fluorinated bixbyite In2O3(111) surface (10.1 F/nm²), surface In atom (bonded to 3 O and 4 F; 1.9 Å below the surface's top heavy atom); r²SCAN+rVV10 (remark: one of several forms of this termination); shortest bond length In-O: 2.09 Å; longest bond length In-O: 2.40 Å; shortest bond length In-F: 2.11 Å; longest bond length In-F: 2.27 Å
bare amorphous InGaZnO4 substrate, surface In atom (bonded to 3 O; 1.3 Å below the adsorbate-free surface's top heavy atom) beside reacted Si2H6 (split into H3OSi (with O from the slab, with no bond to the surface) and SiH3 (on O)), coverage 0.86 per nm²; r²SCAN+rVV10 (remark: one small patch, and a learned potential made the glass; other products may be lower); shortest bond length In-O: 2.02 Å; longest bond length In-O: 2.28 Å